{"formula": "Ag", "sg": "R-3m, rhombohedral", "case": "(11-20) slab, 4.3 Å thin film", "xc": "EAM (force field)", "γ_surf [J/m^2]": 1.1, "experiment": "Ag (Fm-3m): mean surface energy 1.14 J/m² (crystal-vapour)"}
{"formula": "FH3Na4", "sg": "P4/mmm, tetragonal", "case": "(110) slab, 11.8 Å thin film", "xc": "WC", "remark": "doubtful: it includes the strain energy of another functional's geometry", "γ_surf [J/m^2]": 0.2}
{"formula": "AlB2Re2", "sg": "Cmmm, orthorhombic", "case": "(110) slab, 5.9 Å thin film", "xc": "DFT (PBEsol)", "γ_surf [J/m^2]": 3.1}
{"formula": "MnP-type GeNi", "case": "(100) slab, 10.8 Å thin film", "xc": "PET-OMat-S (machine-learned potential)", "γ_surf [J/m^2]": 1.6}